Computed values

According to PBEsol on r²SCAN geometries, substitutional tantalum on an nickel site in a-Ni50Zr50 (mean value over the sites sampled) (remark: the same calculation in r2SCAN missed its lab check; a learned potential made the glass; only 1 site gave a value; sites were chosen for an easy hop of the host's atom) has an activation energy of the vacancy hop relative to Ni's own (barrier difference less binding) of -0.07 eV.
At the PBEsol ΔSCF on r²SCAN+rVV10 geometries level, an O atom (bonded to C, and to In of the surface; accepting an H bond from O) of intact adsorbed hexafluoroacetylacetone (enol) on uncovered (111) face of In2O3 in its bixbyite form (surface coverage 0.56 nm⁻²) (remark: not checked against measurements) shows a core-level O 1s binding-energy shift (relative to O bonded to C in gaseous Hhfac) of -2.16 eV.
At the ωB97M-V//r²SCAN+rVV10 level, HNMe2 adsorbed on GaAs(100)-(2×2), ending in As-S pairs (coverage 0.78 per nm², intact) (remark: not checked against measurements) shows an adsorption energy (negative if bound) of -1.12 eV.
At the r2SCAN level, an O atom (bonded to 2 In and 1 Zn; 2.08 Å from the defect) at interstitial H (charge +1; as a hydroxyl; nearest metals In at 2.6 Å, In at 2.7 Å, In at 2.8 Å, In at 2.9 Å and Ga at 3.1 Å) in amorphous In-Ga-Zn oxide (In:Ga:Zn = 4:2:3) (remark: such values missed their lab check; a learned potential made the glass) shows a quadrupole coupling C_Q of ¹⁷O of 4.42 MHz and a field-gradient asymmetry η of 0.46.
At the r2SCAN level, polar orthorhombic (Pca21) HfO2 with Sr on 3.12% of the cation sites and compensating vacancies on 1.56% of the O sites (+2% biaxial strain relative to the polar phase's (001) plane, lowest-energy orientation for this phase, one Hf31SrO63 SQS cell) (remark: not checked against measurements) shows an energy relative to the polar Pca21 film of -15.9 meV per formula unit.
According to r2SCAN, an In atom (bonded to 6 O; 3.61 Å from the defect) at an O vacancy with one H 3.9 Å away (charge -1; as H on metal; the missing O was bonded to 1 In and 3 Zn; the metals nearest to the vacant site are Zn at 1.5 Å, Zn at 1.7 Å, Zn at 1.8 Å, Zn at 2.6 Å and Zn at 2.9 Å) in a-In-Zn-O (cation ratio In:Zn = 1:3) (remark: not checked against measurements; a learned potential made the glass; metals trap two of the electrons, and in HSE06 such forms are almost never as stable as charge +1; without the cell's charged background, about 0.2 eV higher per unit of positive charge; with the core hole its sign may differ) has an initial-state In 1s binding-energy shift (relative to its element's mean in the defect-free film) of -0.38 eV and an initial-state In 1s binding-energy shift (relative to the same atom without the defect) of -0.03 eV.
At the optB88-vdW//rev-vdW-DF2 level, the TaF* → Ta* + F* elementary step on the (110) facet of Al3Ta (Al termination, 9.3 C/nm² precoverage) (surface cell area 1.4 nm²) (remark: the same calculation in rev-vdW-DF2 missed its lab check on clean surfaces' barriers; the surface itself rearranges; the layer rearranges into a lower form than its reference; the layer has a lower arrangement that the search missed; the barrier may be too high, as the path starts above the reactants' lowest state; the saddle has no imaginary mode on a rigid slab; counts from the reactant's rearranged layer; the top may be too high, as its layer is in a higher form than the reactant's; the search may have missed a lower arrangement of the layer; may include a further rebuilding of the surface; the barrier may be too low, as DFT didn't follow the whole path) shows a reverse activation barrier from the separately adsorbed products of 2.30 eV.
At the r²SCAN on HSE06 geometries level, Be on Ga's site next to Zn on Ga's site in wurtzite GaN [P63mc] (charge -1, spin 1/2, about C1 symmetry, nucleus: Be with 4 N at 1.80 to 1.83 Å, part of the defect, 1.81 Å from the atom with the most spin) shows an isotropic ⁹Be hyperfine coupling a of 4.26 MHz, an axial ⁹Be hyperfine coupling b (A∥ = a + 2b) of -0.80 MHz, a quadrupole coupling eQVzz/h of ⁹Be of 0.25 MHz and a net spin on the atom (in its Voronoi cell) of -0.005 electrons.
According to LAK with a full core hole on r²SCAN geometries, an O atom (neighbours In at 2.11 Å (which has 6 O), In at 2.16 Å (6 O), In at 2.21 Å (6 O), Zn at 2.22 Å (5 O)) in amorphous oxide with a metal composition of In:Ga:Zn = 3:2:1 (sample 6, generated by quenching, no defect introduced, smeared by 1 eV, energy axis anchored to the peak position measured for ZnO) (remark: such values missed their lab check; a learned potential made the glass) has an onset of the O K-edge absorption (where the cross-section reaches 0.25 Mb) of 531.39 eV, a centroid of the O K-edge absorption (over 528 to 548 eV) of 538.26 eV, a peak energy of the O K-edge absorption (1st of 4 peaks) of 532.9 eV, a peak energy of the O K-edge absorption (2nd of 4 peaks) of 536.1 eV, a peak energy of the O K-edge absorption (3rd of 4 peaks) of 538.1 eV and a peak energy of the O K-edge absorption (4th of 4 peaks) of 540.5 eV.
At the HSE06 level, lithium substituting for gallium complexed with chlorine substituting for oxygen in monoclinic Ga2O3 (charge +1, spin 1, on the Ga site with 4 O at a mean 1.84 Å and the O site with 3 Ga at a mean 1.91 Å, about Cs symmetry, nucleus: Ga with 4 O at 1.83 to 1.86 Å, 3.19 Å from the atom with the most spin, mean of 2 alike) shows a quadrupole coupling eQVzz/h of ⁶⁹Ga of 18.0 MHz, a field-gradient asymmetry η of 0.77, a net spin on the atom (in its Voronoi cell) of -0.003 electrons, a net s spin on the atom (in its PAW sphere) of -0.001 electrons, a net p spin on the atom (in its PAW sphere) of -0.002 electrons and a net d spin on the atom (in its PAW sphere) of 0.001 electrons.
At the r²SCAN+rVV10 level, Cl2 on clean Pt(111) (coverage 0.94 per nm², reacted: split into 2 × Cl (on Pt), 1 Cl-Cl bond opened) shows a net Bader charge on the adsorbate's original atoms of -0.63 e and a work function change on adsorption of -0.28 eV.
At the G0W0@ωB97X-D3(BJ)//ωB97X-D3(BJ) level, gaseous Si(OMe)2(OtBu) (name: (tert-butoxo)dimethoxosilicon) (remark: not checked against measurements) shows a binding energy of occupied level 1 (counted from the highest, with levels of like energy grouped) of 7.7 eV, a binding energy of occupied level 2 (counted from the highest, with levels of like energy grouped) of 10.6 eV, a binding energy of occupied level 3 (counted from the highest, with levels of like energy grouped) of 10.9 eV, a binding energy of occupied level 4 (counted from the highest, with levels of like energy grouped) of 11.1 eV, a binding energy of occupied level 5 (counted from the highest, with levels of like energy grouped) of 11.6 eV and a binding energy of occupied level 6 (counted from the highest, with levels of like energy grouped) of 11.9 eV.
According to harmonic transition-state theory on rev-vdW-DF2, the reaction Al(C2H5)2(Cp)* → Al(C2H5)(Cp)* + C2H5* on Al/Rh-terminated RhAl(110) (remark: this method missed its lab check on barriers; an adsorbate's ring lies on the surface, and has nearly left its metal) has a log10 of the forward rate constant in s⁻¹ (200 °C) of 10.8, a log10 of the forward rate constant in s⁻¹ (300 °C) of 11.2, a log10 of the forward rate constant in s⁻¹ (400 °C) of 11.4 and a log10 of the backward rate constant in s⁻¹ (300 °C, per site at unit coverages) of 8.4.
According to r2SCAN, cleavage through a sheet of interstitial H in the (0001) plane of SiC [P63mc] (4H polytype, 6.1 H per nm² or 1 per 2 primitive cells of the plane, neutral cell, cut between atomic planes 1.89 Å apart, with Si outermost on one side and C on the other) (remark: not checked against measurements; may depend on the slab's thickness) has a change in the relaxed work of separation per H atom (its segregation energy from the crystal to the new surface, negative if it embrittles) of -4.91 eV, a relative change in the relaxed work of separation (from the pure crystal's) of -68.6 % and a relaxed work of separation (both faces together) of 2.20 J/m².
According to HSE06 on r²SCAN geometries, an O atom (bonded to 3 Ga; 1.89 Å from the defect) at interstitial H (charge -1; as a hydroxyl; nearest metals Ga at 2.2 Å, Zn at 2.5 Å, Ga at 2.5 Å, Ga at 2.7 Å and Ga at 3.1 Å) in a-Ga-Zn-O (cation ratio Ga:Zn = 5:1) (remark: such values missed their lab check; a learned potential made the glass; metals trap two of the electrons; includes a lasting rearrangement of the glass) has a quadrupole coupling C_Q of ¹⁷O of 4.60 MHz.
At the optB86b-vdW on r²SCAN geometries level, calcium diffusing by the vacancy mechanism in ScAl [Pm-3m] (starting pair Ca_Al–V_Al, lowest pair with Ca at Sc's site, elemental or spontaneous-vacancy rich limits, no competing compounds) (remark: the same calculation in r2SCAN missed its lab check; the whole cell distorts, so it may depend on the cell's size; an upper bound; diffusion in real samples may be far faster) shows an activation energy of diffusion with equilibrium vacancies (Sc-rich) of 2.98 eV and an activation energy of diffusion with equilibrium vacancies (Al-rich) of 3.93 eV.
According to PBEsol, the step running along the [001] direction on the (110) facet of Rh [Fm-3m] (unreconstructed monolayer-high step modeled by a (210) vicinal slab with 4.0 Å terraces, at the Rh site having 11 neighbors within a radius of 3.20 Å) has an outward displacement from the bulk site (normal to the vicinal surface) of 0.04 Å, a mean change in its bond lengths from the bulk of -0.5 % and a centre of its occupied d states (relative to the Fermi level) of -2.95 eV.
At the r2SCAN level, germanium diffusing by the vacancy mechanism in NbAl3 [I4/mmm] (occupying the Al lattice site, associated with a missing Al atom) (remark: this method missed its lab check) shows an activation energy of diffusion at a fixed vacancy concentration of 0.85 eV.
At the TASK on r²SCAN geometries level, BP:Si (F-43m, [Si] = 1.3×10²¹ cm⁻³, 3.12% of the P sublattice) (neutral dopants arranged periodically, fixed undoped r2SCAN cell, without spin-orbit interaction) (remark: not checked against measurements) shows a dopant scattering potential for holes (rms matrix element times cell volume, between states 0.69 Å⁻¹ apart and 0.43 eV from the band edge) of 61 eV Å³.
According to HSE06 on r²SCAN geometries, niobium-doped c-SrTiO3 (Pm-3m) (Nb on 12.5% of Ti sites, 2.1×10²¹ Nb atoms per cm³) (neutral dopants arranged periodically, fixed undoped r2SCAN cell, without spin-orbit interaction) (remark: not checked against measurements; forms that distort the whole host were lower) has a Fermi level above the conduction band edge (undoped host with as many electrons in rigid bands) of 0.242 eV and a density of states at the Fermi level (undoped host with as many electrons in rigid bands) of 1.5e+22 per eV per cm³.
According to r²SCAN + one-dimensional multiphonon theory with HSE06 coupling, Co on Y's site in cubic Y2O3 [Ia-3] (on the Y site with 6 O neighbours at a mean 2.28 Å, net spin 3 μB at charge +1 and 4 μB at charge 0, in a metastable form at charge +1) (remark: the same atoms are lower as another defect; the host also self-traps holes; from an extrapolated curve; near or past the s-wave limit, so it only shows fast capture; such values missed their lab check badly, and real capture can be far faster) has a direct multiphonon capture cross-section at 300 K (hole capture at charge 0) of 9.9e-15 cm².
At the PBEsol level, the band of the Si-H stretch of SiH bonded to Ge and two Si (one mode per cell) at the reacting site after the step Br* + H* → HBr(g) (at two bonded surface atoms (Ge-Br and Ge-H)) on otherwise H-covered Si(110) (1.3 nm² cell) (remark: the product may have lower forms) shows a mean length of the stretching bonds of 1.513 Å.
According to PBEsol, ZnO [P63mc] (wurtzite, uniaxial strain perpendicular to the (10-10) plane, in-plane lattice parameters fixed) (remark: not checked against measurements) has an ideal strength in uniaxial strain (first peak of the true stress) of 24.7 GPa and an engineering tensile strain at the peak stress of 16.4 %.
At the LAK on r²SCAN geometries level, an O atom (bonded to 3 Ga; 3.13 Å from the defect) at an O vacancy (charge +2; the missing O was bonded to 2 Ga and 1 Zn; nearest metals Ga at 1.7 Å, Ga at 2.0 Å, Zn at 2.3 Å, Ga at 2.6 Å and Ga at 2.7 Å) in a-Ga-Zn-O (cation ratio Ga:Zn = 1:1) (remark: such values missed their lab check; a learned potential made the glass) shows a quadrupole coupling C_Q of ¹⁷O of 5.71 MHz.